| formula | symmetry | theory | interband contribution to ε2 at 3 eV | interband contribution to ε2 at 5 eV |
|---|---|---|---|---|
| Ti₅Si₃C | P6₃/mcm | r2SCAN | 15 | 10 |
| Pb₃Yb₅ | P6₃/mcm | r2SCAN | 11 | 7.2 |